Task: estimate the r²SCAN result for the (100) surface plane of Bi₂TiO₅ (Cmc2₁, orthorhombic).
Answer: surface energy γ 0.8 J m-2

Task: estimate the r²SCAN+rVV10 result for the (101) surface plane of stibnite-type bismuth sulphide.
Answer: surface energy γ 0.4 J m-2